hexagonal NbB₂, at a pressure of 8 GPa; PBEsol; bulk modulus 335 GPa
AlB2-type LuB₂ in P6/mmm; PET-OMAD-S (machine-learned potential); bulk modulus 178 GPa
zinc-blende AlAs in F-43m, at 4 GPa; PBEsol; bulk modulus 88 GPa [experiment: AlAs (zincblende, F-43m) at ambient pressure: bulk modulus = 77.9 GPa]
double perovskite Cs₂AgInBr₆; WC; bulk modulus 29 GPa
MgZnO2 in R3m; PBEsol; bulk modulus 133 GPa
rock-salt RbCl in Fm-3m; PET-OMAD-S (machine-learned potential); bulk modulus 16 GPa [experiment: bulk modulus = 15.6 GPa (rocksalt, 293 K)]
Ga₂AlP₃ in I-4m2; PBEsol; bulk modulus 85 GPa
MgCd2S3 in P3m1; PET-OMAD-S (machine-learned potential); bulk modulus 58 GPa
Hg4TeSe3 in P-43m; PBEsol; bulk modulus 49 GPa
3C-Ag; PBEsol; bulk modulus 118 GPa [experiment: bulk modulus = 103.6 GPa]
fluorite CdF2 in Fm-3m; r2SCAN+rVV10; bulk modulus 118 GPa [experiment: bulk modulus = 105.4 GPa (adiabatic)]
HfGeS in P4/nmm; PBEsol; bulk modulus 140 GPa